{"formula": "bare monoclinic HfO2(-111)", "case": "surface Hf atom (bonded to 6 O, and to O of the adsorbate; 1.1 Å below the adsorbate-free surface's top heavy atom) beside reacted SOCl2 (split into ClOS (on Hf and O) and Cl (on Hf)), coverage 0.76 per nm²", "xc": "r²SCAN on r²SCAN+rVV10 geometries", "remark": "other products may be lower", "ground-state q_Bader(Hf) [e]": 2.66, "Bader charge of Hf with the core hole (hole charge included) [e]": 2.80}